formula  space group  system  theory  remark  result  expt.
RbSe  Immm  same cell size and shape as KSe  BLYP  -  calculated electronic band gap 0.97 eV  -
ZrGeS3Se  Cmc21  -  HSE06+D3(BJ)  -  direction-averaged hole mass m<sub>h</sub> (harmonic mean) 0.499 mₑ  -
LiTlZrF<sub>6</sub>  P312  -1.5% equibiaxial strain in (0001)  r2SCAN  -  lowest Γ-point phonon frequency excluding acoustic modes (imaginary reported as negative) 49.38 cm^-1; one-third of the trace of the high-frequency dielectric tensor 2.313; orientationally averaged refractive index in the long-wavelength limit 1.521; birefringence n<sub>∥</sub> − n<sub>⊥</sub> relative to the optic axis 0.027  -
InAl2PAs2  I-4m2  -3% uniaxial strain along [110]  r2SCAN  -  strain averaged over the two transverse directions 1.058 %  -
titanium mononitride (TiN)  P6<sub>3</sub>/mmc  -  PBEsol  -  longitudinal sound speed in the polycrystalline material 8.955 km/s; polycrystalline transverse sound velocity 4.658 km/s; Debye temperature from elastic constants 699.0 K  TiN (B1, Fm-3m): Debye temperature 636 K (calorimetric, computed per mole of metal atoms, not per mole of all atoms, low-temperature specific heat); TiN (Fm-3m): longitudinal speed of sound 9.4 km/s (Brillouin scattering), transverse speed of sound 5.72 km/s (Brillouin scattering)
Hf<sub>6</sub>PtAl<sub>2</sub>  P-62m  -1% equibiaxial strain in (11-20)  SevenNet-0 (machine-learned potential)  -  V/N 20.3 Å³/atom  -
VFeSb  F-43m  -  PBEsol  -  lowest Γ-point phonon frequency excluding acoustic modes (imaginary reported as negative) 222.2 cm^-1  -
Sn2GeSiO8  Imm2  -  PBEsol  -  bulk elastic modulus 208 GPa  -
YNiSb  P6<sub>3</sub>/mmc  same cell size and shape as YNiAs  r2SCAN  without LO-TO splitting  ω<sub>max</sub>(Γ) 348 cm^-1  -
ZnCdGa<sub>4</sub>O<sub>8</sub>  C2/m  +1.2% shear deformation between [001] and [010]  B3LYP  -  calculated E<sub>g</sub> (direct) 3.048 eV  -
Mg2Pd3Sn  P-3m1  -  HSE06  -  calculated electronic band gap 0.00 eV  -
RbGeSbI<sub>6</sub>  P312  -  TPSSh  -  calculated electronic band gap 2.96 eV  -